DFT results

Co<sub>2</sub>MgAsP (Cm) by PET-OMat-S (machine-learned potential) => speed of sound (shear waves, polycrystal) 2.655 km s⁻¹, elastic-constant Debye temperature T<sub>D</sub> 367.1 K
HfZrGa2 (P21/c) by r²SCAN => computed band gap 0.00 eV
Cd<sub>6</sub>S<sub>2</sub>SeTe<sub>3</sub> (P3m1), -1.6% isotropic strain within the (10-10) plane by vdW-DF-cx (remark: doubtful: the gap is so narrow that the bands may be crossed or inverted) => computed direct band gap 0.048 eV
SnF4 (C2/c) by HSE06+D3(BJ) => computed band gap 5.03 eV
MoZr<sub>2</sub>Cd (P4/mmm) by AM05 => near-Fermi-level density of states (DOS, window half-width ≈ 0.2 eV) 0.872 states/eV per atom
Al<sub>3</sub>GaIn<sub>3</sub>Sb<sub>7</sub> (R3m) by r²SCAN => computed band gap 0.26 eV
In4GaScSb6 (Pmm2) by r²SCAN => m<sub>h</sub>* (harmonic average over directions) 0.199 m_0
Pb<sub>2</sub>MgCaP<sub>4</sub> (Ama2) by rSCAN => near-Fermi-level density of states (DOS, window half-width ≈ 0.4 eV) 0.242 states/eV per atom
Hf<sub>2</sub>GeSiO<sub>8</sub> (P-4m2) by mBJ => electron effective mass m* 0.70 m_0
Al<sub>3</sub>Rh<sub>5</sub> (Cmmm), +2% isotropic strain within the (010) plane by r²SCAN => d<sub>max</sub> from Rh to its first coordination shell 3.250 Å, out-of-plane strain normal to (010) -1.810 %
Ir<sub>3</sub>PtZr<sub>2</sub>Si<sub>4</sub> (P-4m2) by AM05 => E<sub>f</sub> -0.98 eV per atom
cubic perovskite CdTlF<sub>3</sub> by r²SCAN => energy at which optical absorption first reaches 10 per micrometre 4.847 eV, 589 nm reflectivity 7.977 %, refractive index at a wavelength of 589 nm 1.787, 589 nm extinction coefficient 0.000, refractive index at a wavelength of 193 nm 1.990, 193 nm extinction coefficient 0.829
ZnBa<sub>2</sub>SeO<sub>6</sub> (Fm-3m) by PET-OMat-S (machine-learned potential) => VRH shear modulus G 44.16 GPa, Young's modulus (Voigt–Reuss–Hill average) 117.9 GPa, elastic modulus C<sub>11</sub> 139.2 GPa, elastic modulus C<sub>12</sub> 109.0 GPa, elastic modulus C<sub>44</sub> 87.26 GPa, isotropic Poisson ratio (VRH) 0.335
Fe<sub>2</sub>MoB<sub>4</sub> (Immm), +2% isotropic strain within the (001) plane by r²SCAN => net magnetic moment μ 0.39 μB per atom
PtSnZrSe<sub>3</sub>Te<sub>3</sub> (Cm), +2.4% isotropic strain within the (100) plane by r2SCAN+D3(BJ) => d<sub>max</sub> from Pt to its first coordination shell 2.685 Å, out-of-plane strain normal to (100) -3.062 %
VNbAl<sub>2</sub>O<sub>8</sub> (Pmma), -1.2% isotropic strain within the (001) plane by GGA-PBEsol => computed direct band gap 2.997 eV